{"compound": "Ni3MgLa2Ge4", "space_group": "P-4m2, tetragonal", "method": "r2SCAN", "average atomic basin volume of lanthanum from Bader analysis [Å^3]": 21.3, "average atomic basin volume of magnesium from Bader analysis [Å^3]": 6.0, "average atomic basin volume of nickel from Bader analysis [Å^3]": 15.8, "average atomic basin volume of germanium from Bader analysis [Å^3]": 21.5}
{"compound": "diindium tritelluride (In2Te3)", "space_group": "Cm, monoclinic", "method": "r2SCAN+rVV10", "closest In–Te contact distance [Å]": 2.81}
{"compound": "NiZnMg14O16", "space_group": "Pmmm, orthorhombic", "method": "r2SCAN+U", "magnitude of the Ni quadrupole coupling constant [MHz]": 2.92, "Ni NQR frequency ν_NQR (highest line) [MHz]": 1.46}
{"compound": "Mn2PbRb3F9", "space_group": "P-3m1, trigonal", "method": "r2SCAN+U", "net magnetic moment μ [μB per atom]": 0.00}